Crystal; Space group; Case; Method; Remark; Result
second transition state for hydrolysis of the Ge–O bond in the GeO cluster model Ge(OH)-OGeOH in water; -; "3 further explicit waters, in pure water, associative path; at this point: 3 H transfers"; ωB97M-V/SMD//B3LYP-D4; -; "Ge-O Wiberg bond order (bond to the leaving group) 0.61; intrinsic atomic orbital charge on the central Ge 0.80 e; intrinsic atomic orbital charge on the leaving O -0.88 e"
zirconium silicate; I41/amd; B_{O} defect; r2SCAN with HSE06 band edges; -; highest stable charge 5 e
cleavage of iodine from surface-bound SiI2OH, with SiIOH and I both staying adsorbed, on Mo5Si3(110) terminated by silicon; -; -; RPBE//rev-vdW-DF2; -; activation barrier from the adsorbed reactant 0.34 eV
I adsorbed on free-standing single-layer 2H-MoSe2; -; -; HSE; "a charge is only barely stable; such values missed their lab check"; "transition level above valence band (+1/0) 0.02 eV; transition level below conduction band (+1/0) 1.95 eV; transition level relative to the vacuum level (+1/0) -5.70 eV"
the reaction AlBr2* → AlBr* + Br* on Mo(110); -; -; optB88-vdW//rev-vdW-DF2; "the same calculation in rev-vdW-DF2 missed its lab check; no saddle, as the path falls straight to the products; the top lies below the separated reactants or products"; energy of the proposed path's top above the adsorbed reactant -0.03 eV
MgO2Zn; Pmc21; Ce_{Mg} defect, ordered phase of the alloy, optimal growth conditions for incorporation, chemical potentials of -4.6 eV (Ce) and -2.66 eV (Mg) relative to their elemental references; r2SCAN with HSE06 band edges; "the host itself is unstable; the chemical potentials are unsure; not checked against measurements"; formation energy with Fermi level at valence band top (charge +1) -1.63 eV
interfacial O-vacancy–NH complex at the orthorhombic HfO2(100)/amorphous SiO2 interface; -; located 0.7 Å inside the orthorhombic HfO2 layer from interface 1; TASK; "one site in one model; the passivant doesn't stay bonded at the defect; its depth differs with its charge; the same calculation in HSE06 missed its lab check"; "transition level above valence band of orthorhombic HfO2 (+4/+2) 1.77 eV; transition level above valence band of orthorhombic HfO2 (+2/0) 1.47 eV"
Al8As7Sb; F-43m; F_{i} defect, chemically ordered alloy, elemental reservoirs (Δμi = 0 for all species); rev-vdW-DF2 with HSE06 band edges; "a lower state may be missing; not checked against measurements"; "formation energy with Fermi level in mid gap -3.26 eV; most stable charge with Fermi level in mid gap -1 e"
the aqueous equilibrium [TaO(C2HO4)(C2O4)(H2O)2] ⇌ [Ta(C2O4)2(OH)2(H2O)]⁻ + H⁺; -; ligand, in any protonation state: oxalate; DLPNO-CCSD(T)/CBS//B3LYP-D4 plus ωB97M-V/SMD solvation with no outer waters and a literature proton hydration energy; "the same calculation in ωB97M-V/SMD missed its lab check; the method's mean absolute error on like measurements is 4.4 log units"; pKa at 25 °C -3.5
bare β-Si3N4(10-10); -; "surface N atom (bonded to 3 Si; 2.0 Å below the adsorbate-free surface's top heavy atom; N-Si 1.72 to 1.75 Å) beside reacted WF6 (split into F4W (on N) and 2 × F (on Si)), coverage 0.76 per nm²"; r2SCAN ΔSCF on r2SCAN+rVV10 geometries; "its lab check passed, but had no case like this; other products may be lower"; "core-level N 1s binding energy (from the vacuum level of the adsorbate-free surface, calibrated to one measured line) 402.72 eV; core-level N 1s binding-energy shift (relative to the substrate's own line) -0.79 eV; initial-state part of the N 1s shift (relative to the substrate's own line) -0.75 eV; final-state (screening) part of the N 1s shift (relative to the substrate's own line) -0.04 eV"
α-quartz silica; -; C_{O}–As_{Si} pair, total magnetic moment 0 μB for q = +1 and 1 μB for q = 0; DD-r2SCAN; "it has rearranged away from the named sites; the same atoms are lower as another defect"; "transition level above valence band (+1/0) 4.48 eV; transition level below conduction band (+1/0) 6.10 eV"
H interstitial in amorphous In-Ga-Sn-Zn-O with atomic ratio In:Ga:Sn:Zn = 2:1:1:2; -; electron chemical potential at the CBM, 18 sampled sites that can bind excess electrons; r²SCAN; "a learned potential made the glass; not checked against measurements"; share of sites whose stable charge is +1 100 %
a-In-Zn-O (cation ratio In:Zn = 2:1); -; "O atom (bonded to 3 In and 1 Zn; 3.31 Å from the defect) at an O vacancy with one H 3.7 Å away (charge -1; as H on metal; the missing O was bonded to 1 In and 2 Zn; the metals nearest to the vacant site are Zn at 1.7 Å, In at 1.8 Å, Zn at 1.8 Å, Zn at 3.0 Å and In at 3.4 Å)"; r²SCAN; "such values missed their lab check; a learned potential made the glass; it may ionize in a larger cell; metals trap two of the electrons, and in HSE06 such forms are almost never as stable as charge +1"; "quadrupole coupling C_Q of ¹⁷O 3.17 MHz; field-gradient asymmetry η 0.70"
zinc-blende GaAs; F-43m; B on Ga's site next to Ga on As's site, charge +1, spin 1/2, about Cs symmetry, nucleus: Ga with 1 B at 2.09 Å and 2 Ga at 2.57 Å, part of the defect and with the most spin; DD-PBE0 on HSE06 geometries; "probably depends on the cell's size; the isotropic part lacks core polarization"; "isotropic ⁶⁹Ga hyperfine coupling a -53.8 MHz; axial ⁶⁹Ga hyperfine coupling b (A∥ = a + 2b) 67.4 MHz"
zinc blende GaN co-doped with 12.5% Mg and 4.17% Mo on the cation sites; -; fully relaxed, single Ga40Mg6Mo2N48 SQS; r2SCAN+rVV10; -; "effective coordination number of N 3.9; mean bond length of N 1.952 Å"
4-atom Nb cluster on bare W-terminated WC(0001); -; lowest-energy geometry found, no chemical reaction with the support; r2SCAN+rVV10; this method missed its lab check; "binding energy per atom against isolated adatoms (positive if bound) 0.37 eV; energy to detach one atom as an isolated adatom 0.54 eV; energy per atom relative to the bulk metal 0.60 eV; binding energy per atom against free atoms (positive if bound) 6.16 eV; energy to split into adsorbed clusters of 2 and 2 atoms 0.69 eV"
clean β-Mo2N-structure W2N(001), tetragonal phase; -; ordered monolayer of the amine C6H7N (R-NH2 → RNH2*, R = phenyl), grafting density 3.64 molecules/nm², 2 per simulation cell; rev-vdW-DF2; "this kind of calculation missed its lab check; a ring has leant over, and binds through its carbons"; monolayer thickness (from the uncoated surface's top atom to the molecules', not counting H) 3.7 Å
the gas-phase protolysis NiCp(NO) + N2H4 → Ni(NH2NH)(NO) + CpH; -; -; ωB97X-D3(BJ); spin-contaminated; "Ni-N distance (new bond in the first product) 1.79 Å; Ni-N Mayer bond order (new bond in the first product) 1.12; Hirshfeld charge on the Ni in the first product 0.23 e"
Ni at the Σ3 (111)[1-10] symmetric tilt grain boundary (coherent twin) in fcc Cu; -; substituting for Cu, 3.01 solute atoms per nm²; PBEsol + Landauer transport; "the same calculation in r2SCAN missed its lab check on pure metals' clean boundaries; the solute hardly binds there; the solute's site lies off the boundary plane; may not be converged"; "specific resistance added to the clean boundary's 0.068 fΩ m²; specific resistance 0.0947 fΩ m²; mean electron reflection probability 9.54 %; Landauer conductance per area 1.008 ×10¹⁵ S/m²"
amorphous InGaZnO4 with a surface OH density of 6.9 nm⁻²; -; those unreacted O-H bonds that were held in place (1 per cell) around the step O-H* + AlMe3 → O-AlMe2* + CH4, cell area 1.2 nm²; finite-field PBEsol; "not checked against measurements; one small patch, and a learned potential made the glass; each bond is taken as a local mode"; summed infrared intensity of their stretches (before the step, field normal to the surface) 16 km/mol
In-Ga-Zn oxide (amorphous, 1:4:1 metal atomic ratio); -; "O atom (bonded to 1 In, 2 Ga and 1 Zn; to 1 In, 1 Ga and 1 Zn without the defect; 2.57 Å from the defect) at interstitial H (charge -1; as H on metal; nearest metals Ga at 1.8 Å, In at 1.9 Å, Ga at 2.2 Å, Ga at 3.2 Å and Ga at 3.3 Å)"; r²SCAN; "such values missed their lab check; a learned potential made the glass; usually not the lowest form at this charge; includes a lasting rearrangement of the glass"; "quadrupole coupling C_Q of ¹⁷O -2.95 MHz; field-gradient asymmetry η 0.30"
bilayer H-WTe2 at 0° twist with one layer sliding from the AbA BcB to the AbA CaC configuration; -; stacking sequence read from the bottom up, capital letters denote anions; r2SCAN+rVV10; -; lattice constant (fixed at the lone layer's) 3.541 Å
the reaction ScCp3* → Sc(cyclo[CCHCHCHCH])Cp2* + H* on Al/Sc-terminated Al3Sc(111) precovered with 2.5 CH3CH(CH2)CH3 per nm²; -; 2.03 nm² cell; harmonic transition-state theory on r2SCAN+rVV10//rev-vdW-DF2; "the same calculation in rev-vdW-DF2 missed its lab check on clean surfaces' barriers; any barrier to entering the layer is left out; may be too fast, as any rise to the separated fragments isn't counted"; log10 of the reaction probability per collision from the gas (300 °C, if the layer doesn't block it) 0.0
4H-silicon carbide; -; pair made of a H interstitial and vanadium at the Si position, 4H polytype, charge 0, spin 1, on the quasi-cubic site of Si, about Cs symmetry, nucleus: Si with 4 C at 1.84 to 1.90 Å, 3.15 Å from the atom with the most spin, mean of 2 alike; r2SCAN on HSE06 geometries; the isotropic part lacks core polarization; "isotropic ²⁹Si hyperfine coupling a -8.38 MHz; axial ²⁹Si hyperfine coupling b (A∥ = a + 2b) -0.57 MHz"
SiHCl2 adsorbed on Si-terminated tetragonal WSi2(112) precovered with 4.0 N(CH3)2 per nm²; -; surface cell area 1.24 nm²; r2SCAN+rVV10//rev-vdW-DF2; the same calculation in rev-vdW-DF2 missed its lab check on clean surfaces; formation energy (against HCl(g), SiH4(g) and H2(g)) -2.19 eV
the gas-phase insertion RhCl3 + SiHCl → Rh(SiHCl2)Cl2; -; -; CCSD(T)//ωB97X-D3(BJ); "the same calculation in ωB97M-V missed its lab check on transition metals' reaction enthalpies; a ground state's spin is unsure"; reaction enthalpy at 298 K -372.3 kJ/mol
(10-10) surface of fluorinated wurtzite-type ZnO, 11.9 F atoms/nm²; -; ligand transfer F* + BI3 → I* + BFI2, which hands I to a top Zn atom (originally bonded to 4 F and 1 O), 1.34 nm² surface cell; transition-state theory on ωB97M-V//r2SCAN+rVV10; "r2SCAN+rVV10 missed its lab check on barriers; a higher saddle may lie on the way; the products lie above the transition state; the surface is metastable, as it has a lower form"; "log10 of the rate constant of crossing the barrier in s⁻¹ (from the adsorbed state, 150 °C) 11.4; log10 of the rate constant of crossing the barrier in s⁻¹ (from the adsorbed state, 250 °C) 11.7; log10 of the rate constant of crossing the barrier in s⁻¹ (from the adsorbed state, 350 °C) 11.9"
monoclinic zirconia; -; Sc_{Zr} defect, charge 0, spin 1/2, about C1 symmetry, nucleus: O with 3 Zr at 2.05 to 2.21 Å, 2.7 Å from the atom with the most spin; DD-PBE0 on HSE06 geometries; a lower, rearranged state exists; "isotropic ¹⁷O hyperfine coupling a -10.5 MHz; axial ¹⁷O hyperfine coupling b (A∥ = a + 2b) -10.7 MHz; quadrupole coupling eQVzz/h of ¹⁷O -1.50 MHz; net spin on the atom (in its Voronoi cell) 0.062 electrons"
a Ga vacancy near the interface of pseudomorphic Al0.25Ga0.75N on GaN(0001); -; 1.0 Å into the GaN from interface 1, the Ga face, (0001), of GaN against Al0.25Ga0.75N, at a site bonded to 4 N; TASK; "one site in one model; a metastable level in HSE06; a broken-symmetry spin state; the same calculation in HSE06 missed its lab check"; transition level above valence band of GaN (+1/0) 0.04 eV
otherwise bare GaN(10-10); -; "reaction NH3(g) + CH3* → NH2* + CH4(g) (exchange with a surface group; the molecule's H atom bonds to the surface group's C atom, and the rest of the molecule stays on the surface) at a surface Sc atom next to N, neighbouring N site occupied by H, cell area 1.32 nm²"; r2SCAN+rVV10; -; "H-C distance at the transition state (a bond that the reaction forms) 1.46 Å; N-H distance at the transition state (a bond that the reaction breaks) 1.32 Å; Sc-C distance at the transition state (a bond that the reaction breaks) 2.31 Å; lower bound on the transition state's imaginary frequency 1225 cm-1"
the transition state in the aqueous cleavage of the Si-C bond of Si(OH)3-CH3 (a cluster model of a low-k organosilicate) by water; -; "1 further explicit water, in pure water, direct path with no adduct; at this point: Si-O forms, Si-C breaks and H transfer"; ωB97M-V/SMD//B3LYP-D4; -; "Si-C Wiberg bond order (bond to the leaving group) 0.37; intrinsic atomic orbital charge on the central Si 1.87 e; intrinsic atomic orbital charge on the leaving C -0.96 e; Si-O Wiberg bond order (forming bond) 0.52"
clean buckled-dimer Ge(100)-p(2×2); -; "reaction ZnEt* → Zn* + Et* (further dissociation; following ZnEt2 → ZnEt* + Et*; the grafted Zn is bonded to one Ge of the surface), 1.28 nm² surface cell"; HSE06-D3(BJ)//r2SCAN+rVV10; not checked against measurements; "activation barrier 0.50 eV; reverse barrier 0.88 eV"